DFT results

LC-ωPBE-D3(BJ)/SMD//B3LYP-D4 gives the aqueous cleavage of the Si-O bond of SiH3-OSiH3 (a cluster model of hydrogen silsesquioxane) by acid hydrolysis with H3O⁺ (associative attack at 1 molar etchant, with 3 more water molecules included explicitly) (remark: this method missed its lab check; probably too high, as the hydronium must stay beside the bond) an activation free energy at 25 °C (largest rise from the reactants or any earlier minimum) of 73.8 kJ mol⁻¹ and a decadic logarithm of the Eyring–Polanyi rate per bond in s⁻¹ at 25 °C with etchant at 1 mol dm⁻³ of -0.1. ωB97M-V/C-PCM//B3LYP-D4 predicts that the aqueous cleavage of the Ge-Ge bond of GeH3-GeH3 (a cluster model of germanium) by HF2⁻ (with 3 extra explicit water molecules and 1 M etchant, via a direct route with no adduct, other than the lowest route identified) (remark: this method missed its lab check; rough, as a constrained structure stands in for a saddle; ωB97M-V's barriers for Ge and SiGe are far above those from measured etch rates) has an activation free energy at 25 °C (largest rise from the reactants or any earlier minimum) of 151.6 kJ mol⁻¹. LC-ωPBE-D3(BJ)/SMD//B3LYP-D4 predicts that the aqueous cleavage of the Si-Cl bond of SiCl2(OH)-Cl by HF2⁻ (3 further explicit waters, etchant at 1 mol/L, associative path) (remark: this method missed its lab check) has an activation free energy at 25 °C (largest rise from the reactants or any earlier minimum) of 40.7 kJ mol⁻¹ and a decadic logarithm of the Eyring–Polanyi rate per bond in s⁻¹ at 25 °C with etchant at 1 mol dm⁻³ of 5.7. r2SCAN-D4/SMD//B3LYP-D4 predicts that Ti–N bond cleavage in Ti(OH)$_{3}$-NHTi(OH)$_{3}$ (a cluster model of the oxidized titanium nitride surface) by F⁻ in aqueous solution (explicit solvation by 3 further H2O, 1 mol dm⁻³ etchant, mechanism in which the metal first coordinates the new ligand) (remark: this method missed its lab check; the metal has fewer neighbors than in many solids, so may react far more easily than its film; the metal may hold too few waters; ωB97M-V's barriers on metals are below measured ones; forms with a further bridge, which can be much lower, were left out) has an activation free energy at 25 °C (largest rise from the reactants or any earlier minimum) of 16.0 kJ mol⁻¹ and a decadic logarithm of the Eyring–Polanyi rate per bond in s⁻¹ at 25 °C with etchant at 1 mol dm⁻³ of 10.0.